DFT results

Nb2Pd2Pt in Cmcm by WC (remark: doubtful: it includes the strain energy of another functional's geometry) => mixing enthalpy with respect to I4/mmm Nb2Pt3 and I4/mmm Nb2Pd3 16.86 meV atom⁻¹